First-principles data

According to r²SCAN, La5Rh2Ge5 [C2/m] has a real part of the dielectric function at 633 nm of 3.1 and an imaginary part of the dielectric function at 633 nm of 15. According to r²SCAN, intermetallic Y6Ru2Al [Immm] has a real part of the dielectric function at 633 nm of -1.3 and an imaginary part of the dielectric function at 633 nm of 21. According to r²SCAN, intermetallic ZrNbW14 [Cmmm] has a real part of the dielectric function at 633 nm of -2.3 and an imaginary part of the dielectric function at 633 nm of 25. According to r²SCAN, intermetallic Ni3In [I4/mmm] has a real part of the dielectric function at 633 nm of -10 and an imaginary part of the dielectric function at 633 nm of 16. According to r²SCAN, intermetallic Ca3CuGa3Sn2 [P-62m] has a real part of the dielectric function at 633 nm of -11 and an imaginary part of the dielectric function at 633 nm of 31. According to r²SCAN, intermetallic Ta2VIr [P4_2/mmc] has a real part of the dielectric function at 633 nm of 0.11 and an imaginary part of the dielectric function at 633 nm of 41. According to r²SCAN, intermetallic SrCa2Mg2In2 [R-3m] has a real part of the dielectric function at 633 nm of -3.4 and an imaginary part of the dielectric function at 633 nm of 19. According to r²SCAN, intermetallic La3PtIn11 [P4/mmm] has a real part of the dielectric function at 633 nm of -16 and an imaginary part of the dielectric function at 633 nm of 27. At the r²SCAN level, RhPt4In [C2/m] shows a real part of the dielectric function at 633 nm of -13 and an imaginary part of the dielectric function at 633 nm of 25. At the r²SCAN level, intermetallic BaPd3Al2 [P6/mmm] shows a real part of the dielectric function at 633 nm of -9.5 and an imaginary part of the dielectric function at 633 nm of 12. At the r²SCAN level, intermetallic LaSc2Ir9 [R-3m] shows a real part of the dielectric function at 633 nm of -7.5 and an imaginary part of the dielectric function at 633 nm of 33. According to r²SCAN, HfNbMoIr [F-43m] has a real part of the dielectric function at 633 nm of 12 and an imaginary part of the dielectric function at 633 nm of 31. According to r²SCAN, intermetallic HfCuAl [Imm2] has a real part of the dielectric function at 633 nm of -0.21 and an imaginary part of the dielectric function at 633 nm of 15. At the r²SCAN level, Cu6Zn5Ge [P2/m] shows a real part of the dielectric function at 633 nm of -17 and an imaginary part of the dielectric function at 633 nm of 15. At the r²SCAN level, intermetallic CaCo2Ga5 [Immm] shows a real part of the dielectric function at 633 nm of -1.3 and an imaginary part of the dielectric function at 633 nm of 15. At the r²SCAN level, SmPd2Ge [Pnma] shows a real part of the dielectric function at 633 nm of 1.5 and an imaginary part of the dielectric function at 633 nm of 24. According to r²SCAN, ordered Hf0.5Zr0.5Al [P4/mmm] has a real part of the dielectric function at 633 nm of 0.74 and an imaginary part of the dielectric function at 633 nm of 16. According to r²SCAN, titanium aluminum nitride (Ti2AlN) [R-3m] has a real part of the dielectric function at 633 nm of 4.9 and an imaginary part of the dielectric function at 633 nm of 19. At the r²SCAN level, intermetallic WPt9Al2 [P4/mmm] shows a real part of the dielectric function at 633 nm of 12 and an imaginary part of the dielectric function at 633 nm of 39. According to r²SCAN, Ti2CSe [P63/mmc] has a real part of the dielectric function at 633 nm of 1.4 and an imaginary part of the dielectric function at 633 nm of 13. According to r²SCAN, scandium iridium carbide (Sc2Ir6C) [Fm-3m] has a real part of the dielectric function at 633 nm of 16 and an imaginary part of the dielectric function at 633 nm of 21. At the r²SCAN level, intermetallic Ca2Ni3Cu [R-3m] shows a real part of the dielectric function at 633 nm of -8.2 and an imaginary part of the dielectric function at 633 nm of 16. At the r²SCAN level, intermetallic CaPd8Zn4 [I4/mmm] shows a real part of the dielectric function at 633 nm of -5.4 and an imaginary part of the dielectric function at 633 nm of 18. According to r²SCAN, strontium palladium gold germanide (Sr3Pd2Au2Ge4) [Immm] has a real part of the dielectric function at 633 nm of -3.3 and an imaginary part of the dielectric function at 633 nm of 9.5.